DFT results

r²SCAN run on Ru2LuB2 (Fddd, #70) finished: formation energy = -0.6 eV per atom
r²SCAN run on BeNaN (P4/nmm, #129) finished: formation energy = -0.7 eV per atom
GGA-PBE run on antifluorite beryllium carbide finished: formation energy = -0.2 eV per atom; vs measured: formation enthalpy = -28 kcal/mol (298 K)
r²SCAN run on Cr2CaSrP2 (P4mm, #99) finished: formation energy = -0.8 eV per atom
r2SCAN+D4 run on P2ICl7 (Cm, #8) finished: formation energy = -0.7 eV per atom
GGA-PBE run on In3CuPtMg (C2, #5) finished: formation energy = -0.3 eV per atom
r²SCAN run on YbNiIn2 (Cmcm) finished: formation energy = -0.5 eV per atom
r²SCAN run on InPtNa2 (F-43m, #216) finished: formation energy = -0.3 eV per atom
r²SCAN run on BeCo3Ti3B2 (P-62m, #189) finished: formation energy = -0.6 eV per atom
r2SCAN+rVV10 run on PbTlKO2 (C2/m, #12) finished: formation energy = -1.2 eV per atom
r2SCAN+U+rVV10 run on VTiCl4 (P2/m, #10) finished: formation energy = -1.7 eV per atom
r2SCAN+rVV10 run on WYLa2N5 (Fmmm, #69) finished: formation energy = -1.5 eV per atom
r2SCAN+rVV10 run on BiSrO2Cl (P2_1/m, #11) finished: formation energy = -2.3 eV per atom
HSE run on wurtzite lithium fluoride (P6_3mc, #186) finished: formation energy = -3.1 eV per atom; vs measured: LiF (Fm-3m): formation enthalpy = -612 kJ/mol (standard enthalpy)
r²SCAN run on Li4MgFeN4 (Pmmn) finished: formation energy = -0.5 eV per atom
r²SCAN run on WNb2B2 (Cmmm, #65) finished: formation energy = -0.6 eV per atom
r²SCAN run on W2Sr3Li3N7 (R-3m, #166) finished: formation energy = -0.8 eV per atom
r2SCAN+U run on Tc2Ti2Ba3O11 (C2/m, #12) finished: formation energy = -2.9 eV per atom
r2SCAN+D3 run on La2SbI2 (R-3m, #166) finished: formation energy = -1.7 eV per atom
r2SCAN+U run on Cr2KF6 (I-4m2, #119) finished: formation energy = -3.0 eV per atom
r²SCAN run on LaMgBeH7 (Cm) finished: formation energy = -0.3 eV per atom
r2SCAN+rVV10 run on Au2AgCsS2 (Cmcm, #63) finished: formation energy = -0.5 eV per atom
r2SCAN+rVV10 run on low-temperature orthorhombic ammonia borane (NH3BH3) finished: formation energy = -0.3 eV per atom
r2SCAN+U run on InAsF6 (R-3m, #166) finished: formation energy = -2.3 eV per atom
r²SCAN run on BeFe2O4 (Pnma) finished: formation energy = -2.0 eV per atom
r2SCAN+U+rVV10 run on RuMnI6 (P312, #149) finished: formation energy = -0.4 eV per atom
r²SCAN run on MnLiP (P4_222, #93) finished: formation energy = -0.7 eV per atom
GGA-PBE run on Cs2TeS2 (Cmc2_1, #36) finished: formation energy = -0.8 eV per atom
r²SCAN run on LaHgCd (P6/mmm) finished: formation energy = -0.5 eV per atom
r2SCAN+rVV10 run on Cs2TiGa2As4 (P42/mcm) finished: formation energy = -0.7 eV per atom
r²SCAN run on boron oxide (B2O3) (Fmm2, #42) finished: formation energy = -2.5 eV per atom; vs measured: B2O3 (phase not stated): formation enthalpy = -1273 kJ/mol, or -2.639 eV/atom (298 K)
r2SCAN+D4 run on NH2S3Cl4 (P1, #1) finished: formation energy = -0.2 eV per atom